Simulation summary

## Cr (110)–1L-Bi$_2$Te$_3$ interface
r2SCAN+rVV10 results
remark: the sheet didn't stay whole
unrelaxed work of separation: 3.388 J/m²
spacing: 2.174 Å
work function of the contact: 4.900 eV
change of vacuum level on adding the sheet: -0.480 eV

## β-Al$_{0.5}$In$_{0.5}$GaO$_3$/β-Al$_{0.25}$In$_{0.25}$Ga$_{1.5}$O$_3$, coherently strained to (010)-oriented β-Ga$_2$O$_3$
a dielectric-dependent hybrid with spin–orbit coupling results
remark: this method failed a lab check: barrier for holes
hole barrier from the first layer into the second: 0.205 eV